Calculated properties

According to LAK on r²SCAN geometries, an O atom (bonded to 4 Zn; 3.10 Å from the defect) at interstitial H (charge -1; as H on metal; nearest metals Zn at 1.7 Å, In at 2.0 Å, Zn at 2.7 Å, In at 2.8 Å and Zn at 2.9 Å) in a-InZnO (In:Zn = 1:2) (remark: such values missed their lab check; a learned potential made the glass; usually not the lowest form at this charge; includes a lasting rearrangement of the glass) has a ¹⁷O quadrupole coupling C_Q (eQV_zz/h) of -1.28 MHz. According to r2SCAN, Ga2SSe2 quintuple layer of α-In2Se3 type (Se-Ga-S-Ga-Se from the top) (in a form with sixfold metals and the middle anion centred (AbCaB), on its own relaxed lattice) (remark: not checked against measurements) has an energy difference ΔE with respect to the polar phase of 608.88 meV per 5-atom cell. At the harmonic transition-state theory on r²SCAN+rVV10//rev-vdW-DF2 level, the reaction MoH2(EtCp)2* + O* → MoH2(EtCp)* + cyclo[C(CH2CH3)(O)CHCHCHCH]* on Mo(110) (remark: the same calculation in rev-vdW-DF2 missed its lab check on barriers; an adsorbate's ring lies on the surface, and has nearly left its metal; the saddle is only one stage's, and another may be higher; the barrier may be too low, as DFT didn't follow the whole path; DFT didn't follow the whole path) shows a log₁₀(k1/s⁻¹), forward step, per site with θ = 1 for each adsorbed reactant, T = 200 °C of -9.5, a log₁₀(k1/s⁻¹), forward step, per site with θ = 1 for each adsorbed reactant, T = 300 °C of -5.7 and a log₁₀(k1/s⁻¹), forward step, per site with θ = 1 for each adsorbed reactant, T = 400 °C of -3.0. At the LDA + Kubo-Greenwood on PBEsol geometries level, a-Ti36Al24C40 (generated by the melt-quench method, ionic motion neglected) (remark: the same calculation in r2SCAN missed its lab check on glasses; some light atoms bonded to each other; not fully relaxed; a learned potential made the glass) shows a residual resistivity of 246 micro-ohm cm. At the LAK on r²SCAN geometries level, an O atom (bonded to 1 In and 3 Zn; 3.21 Å from the defect) at an O vacancy holding one H (charge +1; as H on metal; the missing O was bonded to 4 Zn; nearest metals Zn at 1.9 Å, Zn at 2.0 Å, Zn at 2.2 Å, Zn at 2.3 Å and Zn at 2.7 Å) in a-InZnO (In:Zn = 1:5) (remark: such values missed their lab check; a learned potential made the glass; the sign means little, as η is near 1) shows a ¹⁷O quadrupole coupling C_Q (eQV_zz/h) of 2.40 MHz. According to r2SCAN, a Si vacancy near the Al2O3/Si(001) interface (at a depth of 4.6 Å in the Si from interface 1, between its upper (001) surface and Al2O3, site bound to 4 Si) (remark: one site in one model; the defect moves or rebonds away from this site; a nearby site is lower; a lower state of another sort isn't counted; includes a wider rearrangement of the stack; not converged with the cell's size; the same calculation in HSE06 missed its lab check) has a defect level (0/-2) above EV of silicon of 0.56 eV. At the r2SCAN level, a Zn atom (neighbours O at 1.83, 1.88 and 1.89 Å; nearest metal Zn at 2.99 Å; 2.62 Å from the defect) at an O vacancy (charge +2; the missing O was bonded to 4 Zn; nearest metals Zn at 2.1 Å, Zn at 2.6 Å, Zn at 2.8 Å, Zn at 2.9 Å and Ga at 3.5 Å) in amorphous multicomponent oxide with In, Ga and Zn cations in a mole ratio of 1:3:6 (remark: not checked against measurements; a learned potential made the glass; without the cell's charged background, about 0.2 eV higher per unit of positive charge; with the core hole its sign may differ) shows an initial-state Zn 1s core-level shift (CLS) from the mean Zn binding energy in the defect-free film of 0.89 eV and an initial-state contribution to the Zn 1s binding energy shift, referenced to the same atom with no defect present of 1.18 eV. At the HSE06 on r²SCAN geometries level, an O atom (bonded to 1 In and 2 Ga; 3.01 Å from the defect) at an O vacancy (charge +2; the missing O was bonded to 1 In, 2 Ga and 1 Zn; nearest metals Zn at 2.2 Å, Ga at 2.3 Å, Ga at 2.3 Å, In at 2.5 Å and Ga at 3.3 Å) in amorphous multicomponent oxide with In, Ga and Zn cations in a mole ratio of 2:3:1 (remark: such values missed their lab check; a learned potential made the glass; includes a lasting rearrangement of the glass) shows a ¹⁷O quadrupole coupling C_Q (eQV_zz/h) of 6.09 MHz. According to r²SCAN+rVV10, Zn-Ti co-doped wurtzite Al0.67Sc0.33N with 8.33% Zn and 8.33% Ti on the cation sites (0 GPa, one Al24Sc16Ti4Zn4N48 quasirandom supercell, spatially uniform +P to −P switching through P6_3/mmc) has a mean anion displacement relative to the cations of 0.974 Å and a path-averaged dynamical charge of the anion of -3.07 e. According to CCSD(T)//ωB97X-D3(BJ), the gas-phase dissociative ionization e⁻ + GaMe2(nBu) → GaMe2⁺ + nBu + 2 e⁻ (remark: not checked against measurements) has a thermochemical threshold at 0 K of 9.10 eV. According to ωB97X-D3(BJ), the bimolecular gas-phase exchange MoO2Br2 + In(CH3)3 → MoO2(CH3)Br + In(CH3)2Br has a ΔS of reaction at 1 bar and 298 K of -0.5 J/(mol K) and a ΔZPVE from reactants to products of 2.5 kJ mol⁻¹. According to HSE06, amorphous InGaZnO4 with one O atom replaced by Cl (parent site O, CN = 3: Ga (1.82 Å), In (2.10 Å), In (2.11 Å)) (remark: a learned potential made the glass; not checked against measurements; one site in one model) has a Fermi level, counted upwards from the conduction band minimum, at which the ion takes two electrons and parts into a neutral O vacancy and a distant ion (charge +1) of 0.76 eV. At the HSE06 level, the N_O–Ag_Zn center in wurtzite zinc monoxide [P63mc] (charge -1, spin 1/2, about C3v symmetry, nucleus: Ag with 1 N at 2.14 Å and 3 O at 2.25 to 2.26 Å, part of the defect, 2.14 Å from the atom with the most spin) (remark: transition-metal guests' couplings missed their lab check; the orbital term is left out, and may be large) shows an isotropic ¹⁰⁷Ag hf constant of -26.8 MHz and an anisotropic ¹⁰⁷Ag hyperfine constant b (A∥ = a + 2b) of -26.2 MHz. According to HISS, the H_i–Zn_Al center in α-aluminum(III) oxide [R-3c] (total magnetic moment 0 μB for q = 0 and 1 μB for q = -1, metastable configuration at q = 0) (remark: one charge is never the lowest (negative U); one vibration describes it poorly; from an extrapolated curve; such values missed their lab check) has a Huang–Rhys factor S for relaxation in charge state -1 from the geometry of charge state 0 of 71. At the HISS level, the point defect Bi_Sn in rutile tin(IV) oxide [P42/mnm] (N↑ − N↓ equivalent to 1 μB at q = 0 and 0 μB at q = -1) (remark: such values missed their lab check) shows an emission FWHM at 0 K for hole capture in charge state -1 of 0.55 eV. According to RPBE on r²SCAN geometries, Y dissolved in hafnium diboride [P6/mmm] (rich limits from the elemental reference phases or the onset of spontaneous vacancy formation, neglecting secondary compound phases) (remark: the same calculation in r2SCAN missed its lab check; may not be converged with the cell's size; this route is in doubt) has an activation energy for Hf-vacancy-mediated diffusion at equilibrium under Hf-rich conditions, referenced to the most stable site of 10.74 eV and an equilibrium activation energy Q for diffusion via Hf vacancies in the B-rich limit, measured from its lowest-energy site of 7.81 eV.